DFT results

Task: estimate the r²SCAN result for Zn_Hf point defect close to the interface of amorphous HfO2 on amorphous InGa3Zn2O8 (1.3 Å into the amorphous HfO2 from interface 2, at a site bonded to 6 O) (remark: one site in one model; a metastable level in HSE06; not converged with the cell's size; the same calculation in HSE06 missed its lab check).
Answer: transition level above valence band of amorphous InGa3Zn2O8 (-1/-2) 0.57 eV

Task: estimate the HISS result for N_O point defect close to the interface of amorphous Al2O3 on amorphous InGa3Zn2O8 (1.8 Å into the amorphous Al2O3 from interface 1, at a site bonded to 2 Al + 1 Ga) (remark: one site in one model; a metastable level in HSE06; includes a wider rearrangement of the stack; the same calculation in HSE06 missed its lab check).
Answer: transition level above valence band of amorphous InGa3Zn2O8 (+2/0) 2.43 eV